Computed values

formula; case; functional; remark; E_vac − E_CBM at the positive polar face [eV]; χ (P⁻ surface) [eV]; calculated energy band gap (counting any surface states) [eV]
isolated slab with 6 metal-atom layers built from bulk ferroelectric Pca21 HfO2 in the (001) orientation; polar c axis, 2 H2O adsorbed on each surface per 26 Å² cell, surfaces labeled by the as-cut polarization; HSE06 on r2SCAN+rVV10 geometries; "not checked against measurements; the lowest empty level may be a vacuum state; the film left that phase as it relaxed, and what it became depends on the search; sensitive to the arrangement of H; the k-mesh can miss a band edge"; 0.64; 1.09; 4.93